Relaxed structures from a DFT study of As on Ga's site in InGaAs2 (P-4m2)

They can include metastable forms and reference structures, such as a clean host or a free molecule. Learned potentials proposed many of the starting structures, and made any amorphous part.

A periodic cell (As109Ga53In54, charge +1, net moment 1 μB), relaxed in HSE06:
216
Lattice="12.459 -12.459 0 12.459 12.459 0 0 0 17.7673" pbc="T T T"
In 8.313 -0.002 -0.002
As 12.371 -10.373 1.559
As 8.302 -6.226 1.593
As 12.449 -6.218 1.591
As 16.622 -6.218 1.591
As 4.162 -2.081 1.593
As 8.31 -2.076 1.593
As 12.459 -2.072 1.595
As 16.612 -2.071 1.595
As 20.762 -2.075 1.593
As 4.24 2.085 1.561
As 8.327 2.079 1.587
As 12.464 2.079 1.592
As 16.606 2.079 1.592
As 20.744 2.079 1.587
As 8.31 6.233 1.593
As 12.459 6.23 1.594
As 16.612 6.23 1.594
As 12.451 10.378 1.593
Ga 14.536 -6.199 2.92
As 2.076 2.072 2.945
Ga 14.536 10.347 2.927
Ga 10.371 -6.222 2.962
Ga 6.24 -2.088 2.962
Ga 10.385 -2.077 2.962
Ga 14.535 -2.075 2.958
Ga 18.686 -2.076 2.962
Ga 6.293 2.075 2.996
Ga 10.398 2.074 2.963
Ga 14.535 2.073 2.96
Ga 18.673 2.073 2.963
Ga 22.778 2.075 2.995
Ga 6.241 6.237 2.962
Ga 10.385 6.225 2.962
Ga 14.535 6.222 2.958
Ga 18.686 6.225 2.962
Ga 10.372 10.371 2.962
As 10.367 -8.3 4.331
As 6.231 -4.158 4.33
As 10.381 -4.152 4.33
As 14.535 -4.156 4.332
As 18.69 -4.151 4.33
As 6.244 -0.009 4.331
As 10.388 -0.001 4.33
As 14.536 -0.002 4.329
As 18.684 -0.001 4.33
As 22.827 -0.009 4.331
As 6.246 4.16 4.331
As 10.388 4.151 4.329
As 14.536 4.151 4.329
As 18.683 4.151 4.329
As 10.381 8.302 4.33
As 14.535 8.303 4.333
As 14.536 -8.271 4.358
As 2.077 -0.047 4.372
In 12.417 -8.317 5.943
In 4.156 -4.155 5.923
In 8.306 -4.151 5.926
In 12.456 -4.148 5.922
In 16.615 -4.148 5.922
In 4.197 0.01 5.949
In 8.322 0 5.932
In 12.462 0.002 5.925
In 16.609 0.002 5.925
In 20.75 0 5.932
In 24.875 0.011 5.948
In 4.196 4.142 5.944
In 8.323 4.158 5.933
In 12.462 4.154 5.925
In 16.609 4.155 5.925
In 20.749 4.157 5.932
In 8.306 8.308 5.926
In 12.456 8.304 5.923
As 12.456 -10.381 7.537
As 8.304 -6.225 7.52
As 12.462 -6.226 7.514
As 16.609 -6.226 7.515
As 4.152 -2.079 7.518
As 8.308 -2.076 7.52
As 12.46 -2.075 7.518
As 16.611 -2.075 7.518
As 20.763 -2.076 7.52
As 4.156 2.078 7.537
As 8.31 2.079 7.52
As 12.46 2.078 7.518
As 16.61 2.078 7.518
As 20.761 2.079 7.52
As 8.308 6.234 7.52
As 12.46 6.231 7.518
As 16.611 6.231 7.518
As 12.46 10.38 7.517
Ga 10.38 -6.233 8.885
Ga 14.535 -6.234 8.886
Ga 2.076 -2.078 8.887
Ga 6.233 -2.08 8.886
Ga 10.385 -2.08 8.886
Ga 14.535 -2.08 8.884
Ga 18.686 -2.08 8.886
Ga 2.076 2.074 8.901
Ga 6.243 2.074 8.896
Ga 10.388 2.074 8.887
Ga 14.535 2.074 8.885
Ga 18.683 2.074 8.887
Ga 22.828 2.074 8.896
Ga 6.232 6.226 8.885
Ga 10.385 6.228 8.887
Ga 14.535 6.227 8.885
Ga 18.686 6.227 8.887
Ga 10.379 10.379 8.886
As 14.535 -4.157 10.25
As 10.38 -8.306 10.254
As 14.535 -8.306 10.256
As 6.228 -4.154 10.252
As 10.384 -4.156 10.251
As 18.687 -4.156 10.251
As 2.076 -0.004 10.256
As 6.232 -0.004 10.254
As 10.385 -0.003 10.252
As 14.535 -0.003 10.251
As 18.686 -0.003 10.252
As 22.839 -0.004 10.254
As 6.232 4.153 10.255
As 10.384 4.152 10.252
As 14.535 4.152 10.251
As 18.686 4.151 10.252
As 10.384 8.305 10.252
As 14.535 8.306 10.251
In 8.302 -8.303 11.846
In 12.456 -8.302 11.846
In 4.152 -4.152 11.844
In 8.306 -4.151 11.843
In 12.459 -4.15 11.844
In 16.612 -4.15 11.844
In 4.156 0 11.846
In 8.31 0.001 11.846
In 12.461 0.003 11.845
In 16.61 0.003 11.845
In 20.761 0.001 11.846
In 24.915 0 11.846
In 4.156 4.157 11.846
In 8.31 4.156 11.846
In 12.461 4.154 11.845
In 16.61 4.154 11.845
In 8.306 8.307 11.843
In 12.46 8.307 11.844
As 12.457 -10.38 13.437
As 8.304 -6.226 13.438
As 12.458 -6.226 13.439
As 16.613 -6.226 13.439
As 4.153 -2.075 13.439
As 8.307 -2.075 13.439
As 12.459 -2.074 13.438
As 16.611 -2.074 13.438
As 20.763 -2.075 13.438
As 4.155 2.079 13.437
As 8.307 2.078 13.438
As 12.459 2.079 13.439
As 16.612 2.079 13.439
As 20.763 2.078 13.438
As 8.308 6.233 13.439
As 12.46 6.232 13.438
As 16.611 6.232 13.438
As 12.458 10.384 13.439
Ga 10.38 -6.228 14.801
Ga 14.535 -6.223 14.798
Ga 6.231 -2.083 14.803
Ga 10.384 -2.078 14.803
Ga 14.535 -2.076 14.802
Ga 18.687 -2.078 14.803
Ga 2.076 2.074 14.793
Ga 6.231 2.073 14.801
Ga 10.384 2.074 14.805
Ga 14.535 2.074 14.804
Ga 18.687 2.074 14.805
Ga 22.84 2.074 14.8
Ga 6.232 6.231 14.802
Ga 10.384 6.226 14.803
Ga 14.535 6.224 14.802
Ga 18.686 6.226 14.803
Ga 10.381 10.376 14.802
Ga 14.535 10.371 14.8
As 10.372 -8.308 16.168
As 14.535 -8.308 16.162
As 6.231 -4.156 16.172
As 10.381 -4.154 16.171
As 14.535 -4.152 16.172
As 18.69 -4.154 16.171
As 2.076 -0.001 16.164
As 6.237 -0.001 16.171
As 10.385 -0.002 16.171
As 14.535 -0.002 16.172
As 18.686 -0.002 16.171
As 22.833 -0.001 16.17
As 6.239 4.15 16.169
As 10.385 4.151 16.171
As 14.535 4.151 16.172
As 18.686 4.152 16.171
As 10.381 8.303 16.172
As 14.535 8.302 16.172
In 12.457 -8.265 17.739
In 16.613 -8.266 17.74
In 4.152 -0.029 17.746
In 12.459 12.429 17.745
In 8.299 -8.299 17.765
In 8.306 -4.151 17.764
In 12.457 -4.138 17.759
In 16.614 -4.138 17.759
In 12.461 0.004 17.765
In 16.61 0.004 17.765
In 20.758 -0.002 17.765
In 8.313 4.16 17.765
In 12.461 4.154 17.765
In 16.61 4.154 17.765
In 8.306 8.308 17.764
In 12.458 8.298 17.76
In 16.613 8.297 17.76

A periodic cell (As109Ga53In54, charge +2), relaxed in HSE06:
216
Lattice="12.459 -12.459 0 12.459 12.459 0 0 0 17.7673" pbc="T T T"
In 8.301 -8.299 0.001
In 8.312 -0.003 0.001
In 20.759 -0.003 0.001
In 8.311 4.16 0.001
As 12.467 -10.383 1.582
As 8.302 -6.225 1.593
As 12.444 -6.212 1.589
As 16.627 -6.212 1.589
As 4.169 -2.092 1.586
As 8.31 -2.077 1.593
As 12.459 -2.071 1.595
As 16.612 -2.071 1.596
As 20.761 -2.077 1.593
As 4.144 2.075 1.583
As 8.286 2.078 1.59
As 12.453 2.079 1.596
As 16.619 2.078 1.596
As 20.786 2.078 1.59
As 8.31 6.234 1.593
As 12.458 6.227 1.594
As 16.613 6.227 1.594
As 12.443 10.367 1.585
Ga 14.536 -6.194 2.894
Ga 14.535 10.344 2.888
Ga 10.366 -6.215 2.962
Ga 6.246 -2.096 2.961
Ga 10.385 -2.076 2.961
Ga 14.535 -2.082 2.955
Ga 18.686 -2.076 2.961
As 2.076 2.078 2.963
Ga 6.264 2.074 3.03
Ga 10.377 2.075 2.967
Ga 14.536 2.074 2.959
Ga 18.694 2.074 2.966
Ga 22.808 2.074 3.03
Ga 6.245 6.245 2.962
Ga 10.384 6.225 2.961
Ga 14.536 6.231 2.953
Ga 18.687 6.224 2.961
Ga 10.367 10.364 2.961
As 10.369 -8.292 4.335
As 14.536 -8.308 4.343
As 6.232 -4.159 4.329
As 14.535 -4.171 4.335
As 10.38 -4.149 4.33
As 18.691 -4.149 4.331
As 2.077 0.005 4.336
As 6.244 -0.017 4.335
As 10.385 -0.001 4.328
As 14.535 -0.006 4.328
As 18.686 -0.001 4.328
As 22.827 -0.017 4.335
As 6.243 4.168 4.335
As 10.385 4.152 4.328
As 14.536 4.158 4.327
As 18.686 4.152 4.328
As 10.38 8.3 4.33
As 14.535 8.325 4.332
In 4.158 -4.156 5.921
In 8.305 -4.15 5.926
In 12.453 -4.142 5.922
In 16.618 -4.142 5.923
In 20.765 -4.15 5.926
In 8.328 0.001 5.937
In 12.462 0.006 5.924
In 16.608 0.006 5.924
In 20.743 0.001 5.937
In 8.328 4.157 5.937
In 12.463 4.154 5.923
In 16.609 4.153 5.923
In 20.743 4.157 5.937
In 12.454 8.303 5.921
In 12.402 -8.325 5.958
In 4.209 0.029 5.956
In 24.861 0.029 5.956
In 4.21 4.133 5.958
As 8.304 -6.223 7.519
As 12.469 -6.223 7.511
As 16.602 -6.223 7.511
As 4.142 -2.074 7.507
As 8.308 -2.077 7.519
As 12.46 -2.072 7.517
As 16.612 -2.071 7.517
As 20.763 -2.077 7.519
As 8.312 2.079 7.522
As 12.46 2.08 7.517
As 16.61 2.08 7.517
As 20.759 2.079 7.522
As 8.308 6.235 7.519
As 12.46 6.232 7.515
As 16.611 6.232 7.515
As 12.469 10.385 7.507
As 12.455 -10.378 7.553
As 4.157 2.08 7.553
Ga 10.379 -6.236 8.882
Ga 14.536 -6.232 8.892
Ga 2.077 -2.077 8.888
Ga 6.231 -2.074 8.881
Ga 10.384 -2.078 8.886
Ga 14.536 -2.076 8.884
Ga 18.686 -2.078 8.886
Ga 22.84 -2.074 8.881
Ga 2.076 2.076 8.915
Ga 6.252 2.075 8.905
Ga 10.39 2.075 8.889
Ga 14.536 2.075 8.885
Ga 18.681 2.074 8.889
Ga 22.819 2.075 8.905
Ga 6.233 6.223 8.882
Ga 10.385 6.228 8.886
Ga 14.536 6.226 8.882
Ga 18.686 6.228 8.886
As 6.229 -4.151 10.246
As 10.383 -4.156 10.248
As 18.688 -4.156 10.248
As 10.383 8.308 10.246
As 14.536 8.306 10.248
As 10.379 -8.304 10.256
As 14.536 -8.303 10.259
As 14.536 -4.153 10.251
As 2.076 -0.005 10.258
As 6.233 -0.004 10.255
As 10.384 -0.002 10.252
As 14.536 -0.001 10.251
As 18.687 -0.002 10.253
As 22.838 -0.004 10.255
As 6.233 4.155 10.255
As 10.384 4.153 10.252
As 14.536 4.153 10.25
As 18.687 4.153 10.252
In 8.3 -8.302 11.848
In 12.454 -8.298 11.846
In 16.617 -8.298 11.845
In 8.305 -4.151 11.845
In 12.457 -4.144 11.843
In 16.614 -4.144 11.843
In 4.157 -0.003 11.844
In 8.311 0.001 11.848
In 12.46 0.005 11.845
In 16.61 0.004 11.845
In 20.76 0.001 11.848
In 8.312 4.157 11.848
In 12.461 4.153 11.844
In 16.61 4.153 11.844
In 8.307 8.308 11.845
In 12.457 8.301 11.84
In 16.613 8.301 11.84
In 12.455 12.456 11.844
As 12.455 -10.381 13.431
As 8.31 -6.228 13.443
As 12.456 -6.222 13.436
As 16.615 -6.223 13.436
As 4.156 -2.08 13.433
As 8.302 -2.072 13.444
As 12.458 -2.071 13.439
As 16.613 -2.071 13.439
As 20.769 -2.073 13.444
As 4.157 2.078 13.431
As 8.305 2.079 13.441
As 12.458 2.079 13.44
As 16.613 2.079 13.44
As 20.766 2.079 13.442
As 8.302 6.231 13.444
As 12.457 6.229 13.437
As 16.613 6.229 13.437
As 12.456 10.38 13.433
Ga 10.385 -10.385 14.8
Ga 10.387 -6.23 14.809
Ga 14.535 -6.209 14.785
Ga 18.684 -6.23 14.809
Ga 6.224 -2.083 14.807
Ga 10.382 -2.077 14.804
Ga 14.535 -2.071 14.801
Ga 18.689 -2.077 14.804
Ga 2.077 2.074 14.775
Ga 6.227 2.074 14.8
Ga 10.383 2.073 14.805
Ga 14.536 2.074 14.804
Ga 18.688 2.074 14.806
Ga 10.382 6.223 14.802
Ga 14.536 6.218 14.799
Ga 18.689 6.223 14.802
Ga 10.388 10.376 14.807
Ga 14.535 10.354 14.782
As 14.536 -8.303 16.137
As 2.077 -0.009 16.135
As 10.382 -8.319 16.182
As 6.233 -4.158 16.17
As 10.38 -4.153 16.172
As 18.691 -4.153 16.172
As 14.535 -4.149 16.169
As 6.23 0.008 16.182
As 10.383 -0.001 16.175
As 14.535 0 16.173
As 18.688 -0.001 16.175
As 22.841 0.008 16.182
As 6.229 4.14 16.183
As 10.382 4.15 16.174
As 14.536 4.149 16.172
As 18.689 4.15 16.174
As 10.379 8.301 16.17
As 14.536 8.297 16.166
In 12.485 -8.246 17.733
In 16.586 -8.247 17.734
In 4.127 -0.058 17.732
In 12.457 8.283 17.75
In 12.485 12.401 17.732
In 8.306 -4.151 17.764
In 12.457 -4.128 17.752
In 16.613 -4.127 17.752
In 12.461 0.006 17.765
In 16.61 0.006 17.765
In 12.461 4.15 17.765
In 16.61 4.15 17.765
In 8.306 8.308 17.764
In 16.613 8.283 17.75

A periodic cell (As109Ga53In54, charge +2), relaxed in HSE06:
216
Lattice="12.459 -12.459 0 12.459 12.459 0 0 0 17.7673" pbc="T T T"
In 8.301 -8.3 0.001
In 8.312 -0.003 0.001
In 12.461 0.006 -0.002
In 16.61 0.006 -0.002
In 20.759 -0.003 0.001
In 8.311 4.159 0.001
As 12.467 -10.384 1.582
As 8.302 -6.226 1.593
As 12.444 -6.212 1.588
As 16.627 -6.212 1.588
As 4.169 -2.092 1.586
As 8.31 -2.077 1.593
As 12.458 -2.071 1.595
As 16.612 -2.071 1.595
As 20.761 -2.077 1.593
As 4.144 2.075 1.582
As 8.285 2.078 1.59
As 12.452 2.078 1.596
As 16.618 2.078 1.596
As 20.786 2.078 1.59
As 8.31 6.233 1.593
As 12.458 6.227 1.594
As 16.613 6.227 1.594
As 12.443 10.367 1.586
Ga 14.535 -6.195 2.894
Ga 14.535 10.344 2.889
Ga 10.367 -6.215 2.961
Ga 6.245 -2.095 2.96
Ga 10.385 -2.076 2.961
Ga 14.535 -2.083 2.955
Ga 18.686 -2.076 2.961
As 2.076 2.078 2.963
Ga 6.263 2.074 3.031
Ga 10.377 2.074 2.966
Ga 14.535 2.074 2.959
Ga 18.694 2.074 2.966
Ga 22.808 2.074 3.031
Ga 6.245 6.244 2.961
Ga 10.384 6.224 2.96
Ga 14.535 6.231 2.954
Ga 18.686 6.224 2.96
Ga 10.367 10.363 2.96
As 10.369 -8.292 4.336
As 14.535 -8.308 4.343
As 6.232 -4.159 4.329
As 14.535 -4.172 4.335
As 10.38 -4.15 4.331
As 18.691 -4.15 4.331
As 2.076 0.004 4.336
As 6.244 -0.018 4.335
As 10.385 -0.002 4.328
As 14.535 -0.006 4.328
As 18.686 -0.002 4.328
As 22.827 -0.018 4.335
As 6.243 4.167 4.336
As 10.385 4.152 4.328
As 14.535 4.158 4.327
As 18.686 4.152 4.328
As 10.38 8.3 4.33
As 14.535 8.325 4.332
In 4.158 -4.157 5.921
In 8.306 -4.15 5.926
In 12.453 -4.143 5.922
In 16.618 -4.143 5.922
In 8.328 0.001 5.937
In 12.462 0.005 5.924
In 16.609 0.005 5.924
In 20.743 0.001 5.937
In 8.328 4.157 5.937
In 12.462 4.153 5.923
In 16.609 4.153 5.923
In 20.743 4.157 5.937
In 8.306 8.309 5.926
In 12.454 8.302 5.921
In 12.402 -8.326 5.958
In 4.209 0.028 5.956
In 24.862 0.028 5.956
In 4.21 4.133 5.958
As 8.304 -6.224 7.519
As 12.469 -6.223 7.51
As 16.601 -6.223 7.51
As 4.142 -2.075 7.507
As 8.307 -2.077 7.519
As 12.459 -2.072 7.517
As 16.611 -2.072 7.517
As 20.763 -2.077 7.519
As 8.311 2.079 7.522
As 12.46 2.08 7.517
As 16.61 2.08 7.517
As 20.76 2.079 7.522
As 8.308 6.235 7.519
As 12.46 6.232 7.515
As 16.611 6.232 7.515
As 12.469 10.384 7.507
As 12.455 -10.379 7.552
As 4.157 2.08 7.553
Ga 10.379 -6.236 8.882
Ga 14.535 -6.232 8.891
Ga 2.076 -2.077 8.888
Ga 6.231 -2.074 8.881
Ga 10.385 -2.079 8.886
Ga 14.535 -2.077 8.884
Ga 18.686 -2.079 8.886
Ga 22.84 -2.074 8.881
Ga 2.076 2.075 8.915
Ga 6.252 2.074 8.905
Ga 10.39 2.074 8.889
Ga 14.535 2.074 8.885
Ga 18.681 2.074 8.889
Ga 22.819 2.074 8.905
Ga 6.233 6.223 8.882
Ga 10.385 6.227 8.886
Ga 14.535 6.226 8.882
Ga 18.686 6.228 8.886
As 6.228 -4.151 10.246
As 10.383 -4.157 10.248
As 18.687 -4.157 10.248
As 14.535 4.152 10.25
As 10.383 8.308 10.246
As 14.535 8.305 10.248
As 10.378 -8.304 10.256
As 14.535 -8.303 10.259
As 14.535 -4.154 10.25
As 2.076 -0.006 10.258
As 6.233 -0.005 10.255
As 10.384 -0.002 10.253
As 14.535 -0.001 10.251
As 18.687 -0.002 10.253
As 22.838 -0.005 10.255
As 6.234 4.155 10.256
As 10.384 4.153 10.252
As 18.687 4.153 10.252
In 8.3 -8.302 11.848
In 12.454 -8.299 11.845
In 8.305 -4.151 11.845
In 12.457 -4.145 11.842
In 16.614 -4.145 11.842
In 4.157 -0.003 11.844
In 8.311 0.001 11.848
In 12.461 0.004 11.845
In 16.61 0.004 11.845
In 20.76 0.001 11.848
In 4.158 4.16 11.845
In 8.312 4.157 11.848
In 12.461 4.152 11.844
In 16.61 4.152 11.844
In 8.307 8.308 11.845
In 12.457 8.301 11.84
In 16.613 8.301 11.84
In 12.455 12.456 11.844
As 12.455 -10.381 13.431
As 8.31 -6.228 13.443
As 12.456 -6.223 13.435
As 16.615 -6.223 13.436
As 4.156 -2.08 13.433
As 8.302 -2.073 13.444
As 12.458 -2.072 13.439
As 16.613 -2.072 13.439
As 20.768 -2.073 13.444
As 4.157 2.078 13.431
As 8.304 2.079 13.441
As 12.458 2.079 13.44
As 16.613 2.079 13.44
As 20.766 2.079 13.441
As 8.302 6.231 13.443
As 12.457 6.229 13.437
As 16.613 6.229 13.437
As 12.456 10.379 13.433
Ga 10.385 -10.385 14.8
Ga 10.387 -6.23 14.809
Ga 14.535 -6.209 14.784
Ga 18.684 -6.23 14.809
Ga 6.224 -2.083 14.808
Ga 10.382 -2.077 14.804
Ga 14.535 -2.071 14.801
Ga 18.689 -2.077 14.804
Ga 2.076 2.073 14.775
Ga 6.227 2.074 14.8
Ga 10.383 2.073 14.806
Ga 14.535 2.073 14.804
Ga 18.688 2.073 14.806
Ga 10.382 6.223 14.802
Ga 14.535 6.217 14.799
Ga 18.689 6.223 14.802
Ga 10.388 10.376 14.807
Ga 14.535 10.354 14.782
As 14.535 -8.304 16.137
As 2.076 -0.009 16.135
As 10.382 -8.319 16.182
As 6.233 -4.158 16.171
As 10.379 -4.154 16.172
As 18.691 -4.154 16.172
As 14.535 -4.149 16.169
As 6.23 0.008 16.182
As 10.382 -0.001 16.175
As 14.535 0 16.173
As 18.688 -0.001 16.175
As 22.841 0.008 16.182
As 6.229 4.14 16.182
As 10.382 4.15 16.174
As 14.535 4.149 16.173
As 18.689 4.15 16.174
As 10.379 8.301 16.171
As 14.535 8.296 16.167
In 12.485 -8.247 17.734
In 16.586 -8.247 17.734
In 4.127 -0.058 17.732
In 12.485 12.401 17.732
In 8.306 -4.151 17.763
In 12.457 -4.128 17.752
In 16.613 -4.128 17.752
In 12.461 4.15 17.765
In 16.61 4.15 17.765
In 8.306 8.307 17.763
In 12.457 8.283 17.75
In 16.613 8.283 17.75

A periodic cell (As109Ga53In54), relaxed in HSE06:
216
Lattice="12.459 -12.459 0 12.459 12.459 0 0 0 17.7673" pbc="T T T"
In 4.154 -4.145 0.003
In 12.458 8.314 0.003
As 12.281 -10.361 1.559
As 8.301 -6.226 1.593
As 12.451 -6.227 1.592
As 16.62 -6.227 1.592
As 4.156 -2.067 1.599
As 8.309 -2.074 1.593
As 12.459 -2.073 1.593
As 16.612 -2.073 1.593
As 20.762 -2.074 1.593
As 4.33 2.098 1.559
As 8.38 2.08 1.582
As 12.48 2.081 1.587
As 16.591 2.081 1.587
As 20.69 2.08 1.582
As 8.311 6.233 1.593
As 12.46 6.234 1.594
As 16.611 6.234 1.594
As 12.455 10.392 1.599
Ga 14.535 -6.209 2.939
As 2.076 2.061 2.914
Ga 10.374 -6.228 2.962
Ga 6.236 -2.081 2.963
Ga 10.385 -2.076 2.962
Ga 14.535 -2.072 2.96
Ga 18.686 -2.076 2.962
Ga 6.34 2.075 2.961
Ga 10.427 2.073 2.96
Ga 14.535 2.072 2.961
Ga 18.643 2.073 2.96
Ga 22.731 2.075 2.961
Ga 6.238 6.231 2.962
Ga 10.386 6.225 2.963
Ga 14.535 6.215 2.961
Ga 18.685 6.225 2.963
Ga 10.376 10.378 2.963
Ga 14.535 10.354 2.959
As 10.36 -8.307 4.326
As 6.23 -4.156 4.33
As 10.381 -4.153 4.33
As 18.69 -4.153 4.33
As 14.535 -4.149 4.327
As 6.248 -0.001 4.327
As 10.392 -0.001 4.332
As 14.535 -0.001 4.331
As 18.679 -0.001 4.332
As 22.823 -0.001 4.327
As 14.535 4.145 4.331
As 6.252 4.152 4.326
As 10.392 4.15 4.331
As 18.679 4.15 4.331
As 10.382 8.303 4.33
As 14.535 8.287 4.332
As 14.535 -8.263 4.357
As 2.076 -0.071 4.396
In 12.429 -8.315 5.925
In 4.154 -4.151 5.924
In 8.306 -4.151 5.926
In 12.458 -4.155 5.922
In 16.612 -4.155 5.922
In 4.187 -0.002 5.939
In 8.318 -0.002 5.928
In 12.463 -0.003 5.927
In 16.608 -0.003 5.927
In 20.753 -0.002 5.928
In 24.884 -0.002 5.939
In 4.183 4.144 5.925
In 8.32 4.159 5.929
In 12.463 4.157 5.928
In 16.608 4.157 5.928
In 20.751 4.159 5.929
In 8.306 8.308 5.926
In 12.458 8.308 5.924
As 12.455 -10.383 7.524
As 8.302 -6.225 7.522
As 12.456 -6.233 7.514
As 16.615 -6.233 7.514
As 4.16 -2.08 7.526
As 8.31 -2.076 7.522
As 12.461 -2.08 7.518
As 16.61 -2.08 7.518
As 20.761 -2.076 7.522
As 4.156 2.076 7.524
As 8.31 2.079 7.519
As 12.461 2.077 7.518
As 16.61 2.077 7.518
As 20.76 2.079 7.519
As 8.31 6.234 7.522
As 12.461 6.233 7.52
As 16.61 6.233 7.52
As 12.452 10.379 7.526
Ga 10.381 -6.232 8.885
Ga 14.535 -6.238 8.879
Ga 2.076 -2.078 8.883
Ga 6.234 -2.085 8.89
Ga 10.387 -2.083 8.885
Ga 14.535 -2.085 8.885
Ga 18.684 -2.083 8.885
Ga 2.076 2.072 8.889
Ga 6.237 2.074 8.889
Ga 10.386 2.073 8.885
Ga 14.535 2.073 8.885
Ga 18.684 2.073 8.885
Ga 22.834 2.074 8.889
Ga 6.23 6.227 8.885
Ga 10.386 6.229 8.888
Ga 14.535 6.23 8.887
Ga 18.685 6.229 8.888
Ga 10.378 10.374 8.89
As 14.535 -4.162 10.248
As 14.535 -0.005 10.25
As 10.381 -8.307 10.254
As 14.535 -8.309 10.253
As 6.227 -4.155 10.258
As 10.385 -4.157 10.252
As 18.686 -4.157 10.252
As 2.076 -0.002 10.254
As 6.231 -0.003 10.254
As 10.386 -0.004 10.25
As 18.685 -0.004 10.25
As 22.84 -0.003 10.254
As 6.231 4.152 10.254
As 10.385 4.151 10.251
As 14.535 4.152 10.251
As 18.685 4.151 10.251
As 10.385 8.304 10.257
As 14.535 8.308 10.253
In 12.458 -12.456 11.848
In 8.302 -8.303 11.844
In 12.458 -8.305 11.847
In 8.306 -4.152 11.84
In 12.462 -4.156 11.845
In 16.609 -4.157 11.845
In 4.149 -4.144 11.849
In 4.154 0.003 11.848
In 8.31 0.001 11.843
In 12.461 0.001 11.844
In 16.61 0.001 11.844
In 20.761 0.001 11.843
In 4.153 4.154 11.847
In 8.31 4.156 11.844
In 12.461 4.157 11.846
In 16.61 4.157 11.846
In 8.305 8.307 11.84
In 12.462 8.315 11.849
As 12.459 -10.38 13.443
As 8.297 -6.223 13.433
As 12.46 -6.23 13.443
As 16.611 -6.23 13.443
As 4.151 -2.069 13.446
As 8.313 -2.078 13.433
As 12.461 -2.078 13.436
As 16.609 -2.078 13.436
As 20.758 -2.078 13.433
As 4.153 2.079 13.443
As 8.311 2.078 13.435
As 12.461 2.079 13.437
As 16.61 2.079 13.437
As 20.76 2.078 13.435
As 8.315 6.236 13.433
As 12.462 6.236 13.438
As 16.609 6.236 13.438
As 12.461 10.39 13.446
Ga 10.372 -6.227 14.793
Ga 14.535 -6.238 14.814
Ga 2.076 -2.069 14.82
Ga 6.238 -2.082 14.798
Ga 10.386 -2.08 14.802
Ga 14.535 -2.081 14.803
Ga 18.684 -2.08 14.802
Ga 22.833 -2.082 14.798
Ga 2.076 2.074 14.813
Ga 6.236 2.073 14.801
Ga 10.386 2.074 14.804
Ga 14.535 2.074 14.805
Ga 18.685 2.074 14.804
Ga 22.835 2.073 14.801
Ga 6.24 6.232 14.793
Ga 10.388 6.23 14.804
Ga 14.535 6.231 14.806
Ga 18.683 6.23 14.804
As 10.362 -8.299 16.154
As 14.535 -8.314 16.19
As 6.228 -4.153 16.173
As 10.382 -4.154 16.17
As 14.535 -4.156 16.175
As 18.689 -4.155 16.17
As 2.076 0.01 16.198
As 6.244 -0.008 16.16
As 10.388 -0.004 16.167
As 14.535 -0.004 16.169
As 18.683 -0.004 16.167
As 22.827 -0.008 16.16
As 6.25 4.16 16.154
As 10.389 4.154 16.168
As 14.535 4.154 16.17
As 18.682 4.154 16.168
As 10.383 8.306 16.173
As 14.535 8.308 16.178
In 12.428 -8.29 17.748
In 4.184 4.169 17.748
In 8.306 -4.149 17.764
In 12.457 -4.148 17.765
In 16.614 -4.148 17.765
In 20.765 -4.149 17.764
In 4.18 0.007 17.764
In 8.314 0 17.762
In 12.461 0.001 17.764
In 16.609 0.001 17.764
In 20.757 0 17.762
In 24.891 0.007 17.764
In 8.315 4.16 17.762
In 12.462 4.16 17.764
In 16.609 4.16 17.764
In 20.756 4.16 17.762
